[GGA-PBEsol] C segregated at the Σ3 (112)[1-10] symmetric tilt grain boundary in fcc Cu, 1 solute atom per 0.63 nm² (remark: the same calculation in r2SCAN missed its lab check): solute binding energy at the most stable site relative to an interstitial site in bulk Cu, negative if bound = -0.61 eV